Calculated properties

GaN, Zn interstitial (Zn$_{i}$)
functional: r²SCAN with HSE06 band edges
remark: a lower state may be missing; a charge may not be stable; the host's gap may be too narrow
transition level ε(0/2+) measured from the VBM: 3.08 eV
transition level ε(0/2+) measured down from the CBM: 0.13 eV

O-terminated TiN(111) with 1 ML O on the sites of the next N layer and H on 1/3 of the O atoms, reaction O-H* + RuCpEt(CO)2 → O-Ru(C5H5)(CO)2* + C2H6 (RuCpEt(CO)2 = dicarbonyl(cyclopentadienyl)(ethyl)ruthenium), A = 0.93 nm² per cell
functional: rev-vdW-DF2//r²SCAN+rVV10
remark: not checked against measurements; a structure isn't fully relaxed; the gaseous product is hardly bound there
reaction energy before product desorption, relative to the separated reactants: 0.19 eV

the aqueous cleavage of the Ga-As bond of Ga(OH)2(H2O)-AsH2 (a cluster model of GaAs) by OH⁻, 4 further explicit waters, etchant at 1 mol/L, hydrolysis
functional: ωB97M-V/SMD//B3LYP-D4
remark: this method missed its lab check; rough, as its top isn't a saddle; the metal has fewer neighbors than in many solids, so may react far more easily than its film; the metal may hold too few waters; ωB97M-V's barriers on metals are below measured ones
activation free energy at 25 °C (largest rise from the reactants or any earlier minimum): 82.5 kJ/mol
per-bond log10 TST rate (rate in s⁻¹) for 1 M etchant at T = 25 °C: -1.7

amorphous sp²-bonded BN, one Xe atom, at one cell's lowest site, centred 3.22 Å from the nearest atom of the undisturbed glass, closest contact Xe to B 3.23 Å
functional: PBE0-D3(BJ) on r²SCAN+rVV10 geometries
remark: not checked against measurements; the glass is a bond-switching model
ΔE$_{sol}$ (free gas → dissolved state, negative if exothermic): -0.45 eV

the reaction 3 IrCp(CO)2(g) + 5/2 Si2H6(g) → Ir3Si5(s) + 3 CpH(g) + 6 CO(g) + 6 H2(g)
functional: rev-vdW-DF2
remark: this method missed its lab check, putting depositions too far uphill
electronic energy change of the reaction, ΔE: -2.58 eV
free energy change of the reaction at 200 °C, 1 bar of each gas: -8.34 eV
free energy change of the reaction at 300 °C, 1 bar of each gas: -9.45 eV
free energy change of the reaction at 400 °C, 1 bar of each gas: -10.56 eV

Hf(NH)F3 on Hf/N-terminated HfN(100)
functional: rev-vdW-DF2
shortest interfacial Hf–N bond, adsorbate Hf to surface N: 2.04 angstrom
shortest bond between an Hf atom of the adsorbate and an Hf atom of the surface: 3.06 angstrom
shortest interfacial F–Hf bond, adsorbate F to surface Hf: 2.19 angstrom
shortest interfacial N–Hf bond, adsorbate N to surface Hf: 2.19 angstrom
max. Hf-F bond length (adsorbate): 2.17 angstrom
d(Hf–N) in the adsorbate: 1.96 angstrom

an O dangling bond (backed by two Hf) near the interface of amorphous HfO2 on monolayer MoS2, 1.2 Å into the amorphous HfO2 from interface 1
functional: HSE06+D3(BJ)
remark: one site in one model; this method missed its lab check
isotropic hyperfine coupling constant A$_{iso}$ of the 17O nucleus with the most spin density, charge state 0: -42.8 MHz

GaAs (F-43m, #216), Al_Ga at the (111) CTB, ortho-twin, in the 0 charge state
functional: HSE06 on r²SCAN geometries (VASP)
remark: not checked against measurements
segregation energy at the site closest to the fault plane (negative = bound): -0.001 eV
E$_{seg}$ at the most stable site near the fault, negative for binding: -0.009 eV

missing O atom near the interface of amorphous Al$_{2}$O$_{3}$ with amorphous InGaZn$_{4}$O$_{7}$, a-InGaZn$_{4}$O$_{7}$ side, 5.0 Å from interface 1, local coordination 1 Ga + 3 Zn
functional: TASK
remark: one site in one model; a metastable level in HSE06; the glass itself may hold the carrier; includes a wider rearrangement of the stack; the same calculation in HSE06 missed its lab check
thermodynamic transition level ε(+1/0) relative to the valence band maximum of amorphous InGaZn$_{4}$O$_{7}$: 0.29 eV

hafnon (HfSiO$_{4}$), vacancy–H complex (V$_{Hf}$–H$_{i}$), charge -3, C1 symmetry, local vibrational mode: the only one, mainly a stretch of O-H
functional: r2SCAN
harmonic frequency ω: 3574 cm-1
harmonic frequency with the defect's H replaced by D: 2605 cm-1
ω$_{harm}$ (¹⁶O→¹⁸O, one O at 0.97 Å from defect H): 3562 cm-1

F⁻ attack on a Si(OSiH$_{3}$)(OH)$_{2}$-OSiH$_{3}$ cluster representing SiO$_{2}$ with Si–O bond rupture in aqueous medium, 1 M etchant, 3 more waters treated explicitly, associative channel
functional: r²SCAN-D4/SMD//B3LYP-D4
remark: this method missed its lab check; the change with temperature is unreliable
per-bond log10 TST rate (rate in s⁻¹) for 1 M etchant at T = 80 °C: 2.9

gas-phase dissociative ionization e⁻ + MoEtCl4 → MoEtCl3⁺ (rearranged) + Cl + 2 e⁻
functional: PBE0-D3(BJ)//ωB97X-D3(BJ)
remark: not checked against measurements
thermochemical reaction threshold ΔE(0 K): 10.26 eV

the gas-phase reaction B(OMe)3 + HF → BF(OMe)2 + MeOH
functional: transition-state theory on ωB97M(2)//PBE0-D3(BJ)
remark: not checked against measurements; the barrier from the reactants' complex may be much higher
log10 k$_{eff}$ (s⁻¹) per molecule at 100 Pa co-reactant pressure and 200 °C: -5.2
log10 k$_{eff}$ (s⁻¹) per molecule at 100 Pa co-reactant pressure and 300 °C: -3.7
log10 k$_{eff}$ (s⁻¹) per molecule at 100 Pa co-reactant pressure and 400 °C: -2.7

bare (111)-oriented rhodium surface, C atom (bonded to H and 2 C, and to 2 Rh of the surface) of intact adsorbed Ru(EtCp)2, at a coverage of 1.01/nm²
functional: RPBE ΔSCF on r²SCAN+rVV10 geometries
remark: its lab check passed, but had no case like this; partly dissociated, with a bond stretched by over 18%
C 1s BE (vs. E$_{F}$, one-point calibration to experiment): 284.45 eV

the reaction Al(Me-amd)(CH3)* → Al(Me-amd)* + CH3* on Al/Ni-terminated NiAl(110), Me-amd: N,N'-dimethylacetamidinate
functional: rev-vdW-DF2
remark: this method missed its lab check
forward barrier E$_{a}$,fwd, referenced to the adsorbed reactant: 0.86 eV

N-doped amorphous Ga-Zn-O (one N_O, Ga:Zn = 2:1), O site, first coordination shell in the undefected structure: 3 Ga at 1.87, 1.90, 1.94 Å
functional: HSE06
remark: a learned potential made the glass; not checked against measurements, and a related check on crystals missed; a single hole may be bound too weakly; one site in one model
effective U parameter (correlation energy): 0.49 eV

the aqueous cleavage of the Si-N bond of Si(NH2)F2-NH2 (a cluster model of silicon nitride) by F⁻, 3 further explicit waters, etchant at 1 mol/L, associative path
functional: ωB97M-V/SMD//B3LYP-D4
remark: this method missed its lab check
G(reactant complex) − G(separated reactants) at 25 °C: 42.4 kJ/mol
activation free energy from the separated reactants to the first transition state (Si–O bond formation) at 25 °C: 43.7 kJ/mol
Gibbs free energy of the first intermediate (adduct) relative to the separated reactants at 25 °C: 37.2 kJ/mol
ΔG(TS2, 2 H transfers) vs. separated reactants at 25 °C: 53.1 kJ/mol
relative Gibbs energy of the adduct INT2 (25 °C, separated reactants as zero): 29.5 kJ/mol
Gibbs energy ΔG at 25 °C of the third intermediate (an adduct) referenced to infinitely separated reactants: -10.1 kJ/mol

normal-density SiO$_{2}$ continuous random network generated by bond switching, one N2 molecule
functional: r²SCAN on r²SCAN+rVV10 geometries
remark: the same calculation in r2SCAN+rVV10 missed its lab check on average over such films; the glass is a bond-switching model; in some cells the top is approximate, as no saddle converged
5-cell median of the bottleneck energy on the easiest permeation path through the glass, relative to the permeant in vacuum: 0.99 eV
median diffusion barrier over 5 cells (highest point on the lowest-barrier path through the glass, relative to the lowest-energy site): 1.01 eV

gaseous AlBrI⁺, singlet, cation of: bromoiodoaluminium
functional: ωB97X-D3(BJ)
harmonic wavenumber of normal mode 1 of 4 in order of increasing frequency: 108 cm-1
harmonic wavenumber of normal mode 2 of 4 in order of increasing frequency: 110 cm-1
harmonic wavenumber of normal mode 3 of 4 in order of increasing frequency: 226 cm-1
harmonic wavenumber of normal mode 4 of 4 in order of increasing frequency: 653 cm-1

wurtzite AlN alloyed with Mg and Ti at 8.33% and 8.33% of the cation sites, respectively, (0001) film, in-plane biaxial strain -1%, a single quasi-random Al$_{40}$Mg$_{4}$Ti$_{4}$N$_{48}$ configuration
functional: LDA
remark: not checked against measurements
piezoelectrically stiffened longitudinal sound velocity along the c axis: 10.25 km/s

amorphous InGaZnO_x (In/Ga/Zn molar ratio 2/1/2), O atom (neighbours Ga at 1.86 Å (which has 4 O), Zn at 1.95 Å (4 O), Zn at 2.07 Å (2 O), In at 2.43 Å (6 O); 3.3 Å from the defect) at an O vacancy holding one H (charge -1; as H on metal; the missing O was bonded to 2 In and 2 Zn; nearest metals In at 2.2 Å, In at 2.2 Å, Zn at 2.5 Å, Zn at 2.9 Å and Zn at 3.0 Å)
functional: LAK on r²SCAN geometries
remark: such values missed their lab check; a learned potential made the glass; it may ionize in a larger cell; metals trap two of the electrons, and in HSE06 such forms are almost never as stable as charge +1; includes a lasting rearrangement of the glass; the sign means little, as η is near 1
¹⁷O QCC (C_Q): -1.81 MHz
quadrupole asymmetry parameter η: 0.84

AlN, Al-site Mn (MnAl), lowest-energy structure taken separately for each charge
functional: r2SCAN
remark: not checked against measurements
transition level ε(0/+) measured from the VBM: 1.22 eV
dε(+1/0)/dP, referenced to the VBM: 11 meV/GPa
pressure coefficient of E$_{C}$ − ε(+1/0): 31 meV/GPa

tetragonal (P42/nmc) ZrO2 with Sn on 6.25% of the cation sites, stress-free, one quasi-random Zr30Sn2O64 cell
functional: r²SCAN+rVV10
remark: not checked against measurements
short lattice constant of the pseudocubic cell: 5.083 angstrom
intermediate pseudocubic lattice parameter: 5.083 angstrom
length of the longest pseudocubic cell edge: 5.217 angstrom

reduced-density amorphous InGaZnO$_{4}$ (ρ = 4.75 g cm⁻³), In atom (bonded to 4 O; 3.15 Å from the defect) at an O vacancy holding one H (charge -1; as H on metal; the missing O was bonded to 1 In, 1 Ga and 2 Zn; nearest metals Zn at 1.7 Å, Ga at 2.0 Å, Zn at 2.3 Å, In at 2.5 Å and Zn at 3.2 Å)
functional: LAK on r²SCAN geometries
remark: such values missed their lab check, which had only other elements; a learned potential made the glass; it may ionize in a larger cell; metals trap two of the electrons, and in HSE06 such forms are almost never as stable as charge +1
¹¹⁵In nuclear quadrupole coupling constant (C_Q): -309 MHz

non-crystalline Si$_{2}$N$_{2}$O with functional groups at areal densities of 1.7 nm⁻² (NH$_{2}$), 3.4 nm⁻² (OH) and 3.4 nm⁻² (NH), etch step (*NH)2(*O)Si(OH) + HF(g) → (*NH)2(*O)SiF + H2O(g) (HF replacing OH, with a neighbouring group of the surface as the proton's relay), cleavage of the 1.62 Å bond of the Si initially coordinated by O at 1.62 and 1.66 Å and N at 1.70 and 1.73 Å, cell area 1.18 nm²
functional: HSE06-D3(BJ)//r²SCAN+rVV10
remark: not checked against measurements; its edge-sharing tetrahedra may be unusually reactive; one patch of a glass that a learned potential made; one site of one small amorphous model; the surface is metastable, as it has a lower form
reaction energy ΔE$_{r}$ (free reactants → free products): -0.24 eV

bare Ru(0001), reaction AlEt3 → AlEt2* + Et* (AlEt3 = triethylaluminium) at a full inhibitor layer of (dimethylamino)trimethylsilane (bound by SiMe3(NMe2) → SiC5H14N* + ½ H2; 1.9 per nm²), 1.57 nm² cell
functional: rev-vdW-DF2//r²SCAN+rVV10
remark: not checked against measurements; the inhibitors move aside, over an unknown barrier; the top may be a constrained point on the way into the layer
apparent barrier (transition state vs. separated reactants): 0.16 eV

gaseous FeH(CO)4, name: tetracarbonylhydridoiron
functional: ωB97X-D3(BJ)
R_Fe–H: 1.526 angstrom
smallest iron–carbon internuclear separation (central atom to ligand): 1.823 angstrom
largest Fe–C separation between centre and ligand: 1.837 angstrom
smallest angle subtended at iron by two bonded carbon atoms: 98 °
largest ∠C–Fe–C: 152 °
smallest C–Fe–H valence angle: 79 °

TiO$_{2}$:B (rutile, 2 B_Ti + 1 V_O in 12 f.u.), space group P1, lowest-energy configuration sampled, fully relaxed at zero pressure, a ≤ b in the parent rutile frame
functional: PBEsol
remark: the same calculation in PBEsol on the r2SCAN+rVV10 structure missed its lab check; the rutile cell is partly reconstructed; the rutile cell can't hold a distortion that may lower it
optical dielectric constant along the a axis: 6.12
electronic dielectric constant ε$_{∞}$ along b: 6.12
ε$_{∞}$ (E ∥ c): 6.75

amorphous Ga-Zn-O with Ga:Zn = 1:2, O atom (bonded to 1 Ga and 2 Zn; 3.61 Å from the defect) at an O vacancy (charge +2; the missing O was bonded to 2 Ga and 2 Zn; nearest metals Zn at 1.6 Å, Zn at 2.1 Å, Ga at 2.4 Å, Ga at 2.9 Å and Zn at 3.1 Å)
functional: r2SCAN
remark: not checked against measurements; a learned potential made the glass; includes a lasting rearrangement of the glass; without the cell's charged background, about 0.2 eV higher per unit of positive charge; with the core hole its sign may differ
O 1s binding energy shift in the initial-state approximation, relative to the O mean in the pristine film: -0.69 eV
O 1s binding energy shift in the initial-state approximation, relative to the same atom without the defect: -0.09 eV

(001)-oriented silicon (2×1 surface, bare apart from the active site), band of the bend of GeH bonded to Ge and two Si (4 modes per cell) at the reacting site before the step H* + H* → H2(g) (at the two atoms of one dimer (Ge-H and Ge-H)), in-plane cell area of 2.4 nm²
functional: rev-vdW-DF2
remark: not checked against measurements
surface-normal component of the infrared intensity per cell: 0.3 km/mol

amorphous HfO2 with 6.7 OH per nm², Cl atom (bonded to Mo, and to Hf of the surface; accepting an H bond from O) of intact adsorbed MoOCl4, coverage 0.84 per nm²
functional: HSE06 ΔSCF on r²SCAN+rVV10 geometries
remark: its lab check passed, but had no case like this; one small patch, and a learned potential made the glass; at best metastable, as a reacted form is lower; a bond of the surface opens
Cl 2p3/2 core-level binding energy (CLBE, from the surface's pre-adsorption vacuum level, aligned to one measured peak): 203.31 eV

Si-site-doped SiGe (F-43m) with 2.2×10²⁰ In atoms per cm³ (0.926% of that sublattice), ordered alloy, periodic dopants in charge state q = 0, undoped lattice parameters from r2SCAN, w/o SOC
functional: LAK on r²SCAN geometries
remark: not checked against measurements
hole Fermi energy measured down from the top of the valence band: 0.117 eV
conduction band edge energy measured from the Fermi level: 1.167 eV